Compound	Space group	Functional	Energy of formation [eV per atom]
Na2Bi2S3O	Imm2	r2SCAN meta-GGA	-0.91